compound, case, functional, ¹⁴N HFC principal value Aii (lowest in magnitude) [MHz], nitrogen-14 hyperfine interaction tensor eigenvalue with the middle absolute value [MHz], largest-magnitude principal component of the nitrogen-14 hyperfine interaction [MHz], core-polarization contribution to the ¹⁴N isotropic hyperfine coupling constant [MHz]
gallium(III) nitride (GaN), "manganese-for-gallium substitution adjacent to a silicon-for-gallium substitution, charge 0, spin 5/2, about Cs symmetry, nucleus: N with 3 Ga at 1.90 to 1.91 Å and 1 Mn at 2.07 Å, 2.07 Å from the atom with the most spin, mean of 2 alike", HSE06 hybrid DFT, 0.81, 0.90, 1.88, -0.32
aluminum nitride (AlN), "sodium-for-aluminum substitution, charge -1, spin 1/2, about Cs symmetry, nucleus: N with 3 Al at 1.88 to 1.91 Å and 1 Na at 2.22 Å, with the most spin", HSE06 hybrid DFT, -15.2, -15.2, 93.0, -35.8